DFT results

Formula, Symmetry, Theory, Result
IrNi₂Sc₃, No. 123, r2SCAN+rVV10, rigidity modulus 62 GPa; E 161 GPa
Ga₂ZnNi₅, No. 65, r2SCAN, mass density 9.09 g/cm3; E_hull (compound itself excluded from the hull) -7 meV per atom; cohesive energy Ec 4.12 eV/atom; DOS(EF) 0.27 per eV per atom